DFT results

Task: estimate the r2SCAN result for polar orthorhombic (Pca21) ZrO2 with Gd on 6.25% of the cation sites and Ta on 6.25% of the cation sites (stress-free, one quasi-random Zr28Gd2Ta2O64 cell, single domain, axis 1 the long one and 3 along the polarization as counted from fluorite) (remark: not checked against measurements).
Answer: elastic modulus C44 83 GPa, elastic modulus C55 79 GPa and elastic modulus C66 116 GPa

Task: estimate the r2SCAN + T-matrix and Boltzmann transport result for Mo on Ge's site in diamond-cubic Ge (space group Fd-3m) (neutral, 2 unpaired electrons) (remark: this method missed its lab check; leaves out scattering by the defect's spin or reorientation).
Answer: lattice thermal conductivity at room temperature for a defect concentration of 1 × 10¹⁷ cm⁻³ 60.3 W m⁻¹ K⁻¹, k_L (300 K, defect conc. 1e18 cm⁻³) 59.9 W m⁻¹ K⁻¹, phononic thermal conductivity at room temperature with 1 × 10¹⁹ defects per cubic centimetre 56.0 W m⁻¹ K⁻¹, lattice contribution to the thermal conductivity at room temperature with 1 × 10²⁰ defects per cm³ 41.1 W m⁻¹ K⁻¹ and lattice thermal conductivity (LTC) with 1 × 10^21 defects/cm^3 at room temperature 19.6 W m⁻¹ K⁻¹

Q: What does ωB97M(2)//PBE0-D3(BJ) give for the gas-phase reaction BH2(OH) → BH2 + OH (remark: not checked against measurements)?
A: The BDE_298 is 636.8 kJ/mol.

Task: estimate the HSE06 on r2SCAN geometries result for interstitial Ag in amorphous SiO2 (charge +1, Fermi level at mid-gap, mean over cells' lowest sites) (remark: not checked against measurements; a learned potential made the glass).
Answer: solution energy referenced to the isolated Ag atom -1.04 eV

Q: What does LDA give for planar-constrained hexagonal h-Al0.83Sc0.17N with 12.5% of the cations replaced by Gd (stress-free, one quasi-random Al34Sc8Gd6N48 cell) (remark: not checked against measurements)?
A: The lattice parameter a is 3.434 Å and the cell length c is 4.324 Å.

Q: What does rev-vdW-DF2 give for CFO/Rh(211) (remark: this method missed its lab check)?
A: The formation energy relative to H2O(g), CH4(g), HF(g) and H2(g) is 1.31 eV.

Q: What does r2SCAN+rVV10 give for a 4-atom Cu cluster on TiN(111), with a full layer of O in the places of the next N, and H on one O in three (lowest form found, unreacted with the surface) (remark: this method missed its lab check; an idealized termination)?
A: The energy per metal atom referenced to the bulk phase of the metal is 1.76 eV, the average binding energy per atom of the supported cluster, free-atom reference (positive = bound) is 2.37 eV and the reaction energy for dissociation into adsorbed fragments of 2 and 2 atoms is 1.76 eV.

Task: estimate the PBEsol ΔSCF on r2SCAN+rVV10 geometries result for a Ta atom (bonded to 5 Cl, and to Si of the surface) of intact adsorbed TaCl5 on adsorbate-free Si(100) with buckled Si-Si dimers in a p(2×2) arrangement (coverage 0.85 per nm²) (remark: its lab check passed, but had no case like this; partly dissociated, with a bond stretched by over 18%; its calibration, in a metal, may not carry over; at best metastable, as a reacted form is lower; less sure, as electrons probably drifted into a level that the hole pulls down; less sure for a transition metal in a compound).
Answer: Ta 4f7/2 core-level binding energy (CLBE, from the surface's pre-adsorption vacuum level, aligned to one measured peak) 30.17 eV